According to r2SCAN, CaScO(BO3) (space group Pnma) has a mean Bader charge (Ca) of 1.62 e, a mean Bader charge (Sc) of 2.11 e, a mean Bader charge (B) of 2.41 e and a mean Bader charge (O) of -1.54 e. According to r2SCAN, TaMo3 (space group P4/nmm, no. 129) has a mean Bader charge (Ta) of 0.59 e and a mean Bader charge (Mo) of -0.20 e. At the r2SCAN level, La2RuAu (space group Amm2) shows a mean Bader charge (La) of 1.25 e, a mean Bader charge (Ru) of -1.17 e and a mean Bader charge (Au) of -1.34 e. At the r2SCAN level, NH4B3O5 (space group C2/c) shows a mean Bader charge (N) of -1.20 e, a mean Bader charge (H) of 0.51 e, a mean Bader charge (B) of 2.44 e and a mean Bader charge (O) of -1.63 e. According to r2SCAN, MnFeNi4 (space group C2/m) has a mean Bader charge (Mn) of 0.61 e, a mean Bader charge (Fe) of 0.40 e and a mean Bader charge (Ni) of -0.25 e. At the r2SCAN level, B20-type MnGe shows a mean Bader charge (Mn) of 0.47 e and a mean Bader charge (Ge) of -0.47 e. According to r2SCAN+rVV10, Cs2Li2CeSe4 (space group C2/m) has a mean Bader charge (Cs) of 0.78 e, a mean Bader charge (Li) of 0.87 e, a mean Bader charge (Ce) of 1.86 e and a mean Bader charge (Se) of -1.29 e. At the r2SCAN level, Ba3SrMg2Si4O14 (space group Cm) shows a mean Bader charge (Ba) of 1.64 e, a mean Bader charge (Sr) of 1.67 e, a mean Bader charge (Mg) of 1.76 e, a mean Bader charge (Si) of 3.30 e and a mean Bader charge (O) of -1.66 e. According to r2SCAN, LaAgOSe (space group P4/nmm, no. 129) has a mean Bader charge (Ag) of 0.25 e, a mean Bader charge (La) of 2.06 e, a mean Bader charge (O) of -1.35 e and a mean Bader charge (Se) of -0.96 e. At the r2SCAN level, SrSc2Ga4 (space group Immm, no. 71) shows a mean Bader charge (Sr) of 1.32 e, a mean Bader charge (Sc) of 1.51 e and a mean Bader charge (Ga) of -1.09 e. At the r2SCAN level, VFe2Ni9 (space group P4/mmm, no. 123) shows a mean Bader charge (V) of 1.16 e, a mean Bader charge (Fe) of 0.54 e and a mean Bader charge (Ni) of -0.25 e. According to r2SCAN, Mn2PtGe (space group P4/mmm, no. 123) has a mean Bader charge (Mn) of 0.78 e, a mean Bader charge (Pt) of -1.27 e and a mean Bader charge (Ge) of -0.29 e. At the r2SCAN level, Hf5Al2C3 (space group R-3m, no. 166) shows a mean Bader charge (Hf) of 1.68 e, a mean Bader charge (Al) of -0.90 e and a mean Bader charge (C) of -2.20 e. At the r2SCAN+rVV10 level, C12H4N2S2 (space group P-1) shows a mean Bader charge (C) of 0.10 e, a mean Bader charge (H) of 0.12 e, a mean Bader charge (N) of -1.25 e and a mean Bader charge (S) of 0.41 e. At the r2SCAN level, La3Al9Ge2 (space group Immm) shows a mean Bader charge (La) of 1.28 e, a mean Bader charge (Al) of -0.11 e and a mean Bader charge (Ge) of -1.42 e. According to r2SCAN, Sc4PdCu3 (space group P4/mmm, no. 123) has a mean Bader charge (Sc) of 1.52 e, a mean Bader charge (Pd) of -1.65 e and a mean Bader charge (Cu) of -1.48 e. At the r2SCAN level, Hf4Rh3Cu (space group I4/mmm, no. 139) shows a mean Bader charge (Hf) of 1.56 e, a mean Bader charge (Rh) of -1.78 e and a mean Bader charge (Cu) of -0.89 e. According to r2SCAN, YAuP2 (space group P4/nmm, no. 129) has a mean Bader charge (Y) of 1.82 e, a mean Bader charge (Au) of -0.19 e and a mean Bader charge (P) of -0.81 e. At the r2SCAN level, Sc2AgIn (space group P4/mmm, no. 123) shows a mean Bader charge (Sc) of 1.48 e, a mean Bader charge (Ag) of -1.46 e and a mean Bader charge (In) of -1.49 e. According to r2SCAN, Fe2Pd6Ga (space group Fmmm, no. 69) has a mean Bader charge (Fe) of 0.80 e, a mean Bader charge (Pd) of -0.37 e and a mean Bader charge (Ga) of 0.64 e. At the r2SCAN+U level, CrVWO6 (space group P-31c) shows a mean Bader charge (Cr) of 1.86 e, a mean Bader charge (V) of 2.05 e, a mean Bader charge (W) of 3.19 e and a mean Bader charge (O) of -1.18 e. According to r2SCAN+rVV10, ZnMnGa4Se8 (space group P-4, no. 81) has a mean Bader charge (Zn) of 0.81 e, a mean Bader charge (Mn) of 1.12 e, a mean Bader charge (Ga) of 1.07 e and a mean Bader charge (Se) of -0.78 e. At the r2SCAN level, La4Si2O7S3 (space group I41/amd, no. 141) shows a mean Bader charge (La) of 2.11 e, a mean Bader charge (Si) of 3.31 e, a mean Bader charge (O) of -1.59 e and a mean Bader charge (S) of -1.30 e. At the r2SCAN level, BaRuTeO6 (space group P312) shows a mean Bader charge (Ba) of 1.72 e, a mean Bader charge (Ru) of 1.89 e, a mean Bader charge (Te) of 3.30 e and a mean Bader charge (O) of -1.15 e. According to r2SCAN+rVV10, Hg7InS6Cl5 (space group P-1) has a mean Bader charge (Hg) of 0.65 e, a mean Bader charge (In) of 1.64 e, a mean Bader charge (S) of -0.49 e and a mean Bader charge (Cl) of -0.66 e. According to r2SCAN, paraelectric LiTaO3 has a mean Bader charge (Li) of 0.91 e, a mean Bader charge (Ta) of 3.07 e and a mean Bader charge (O) of -1.33 e. At the r2SCAN+U level, LiAgNiF4 (space group Imma, no. 74) shows a mean Bader charge (Li) of 0.92 e, a mean Bader charge (Ag) of 0.75 e, a mean Bader charge (Ni) of 1.48 e and a mean Bader charge (F) of -0.79 e. At the r2SCAN+U level, T′-Nd2CuO4 (space group I4/mmm) shows a mean Bader charge (Nd) of 2.18 e, a mean Bader charge (Cu) of 1.04 e and a mean Bader charge (O) of -1.35 e. According to r2SCAN, Ba2SrHf2O7 (space group I4/mmm) has a mean Bader charge (Ba) of 1.54 e, a mean Bader charge (Sr) of 1.65 e, a mean Bader charge (Hf) of 2.67 e and a mean Bader charge (O) of -1.44 e. At the r2SCAN level, Sr4AgAuN2 (space group Amm2, no. 38) shows a mean Bader charge (Sr) of 1.38 e, a mean Bader charge (Ag) of -0.67 e, a mean Bader charge (Au) of -0.95 e and a mean Bader charge (N) of -1.94 e. At the r2SCAN level, Ta2NbB2 (space group P4/mbm, no. 127) shows a mean Bader charge (Ta) of 1.07 e, a mean Bader charge (Nb) of 0.58 e and a mean Bader charge (B) of -1.36 e. At the r2SCAN level, Cs3Mg2H7 (space group I4/mmm) shows a mean Bader charge (Cs) of 0.74 e, a mean Bader charge (Mg) of 1.65 e and a mean Bader charge (H) of -0.79 e.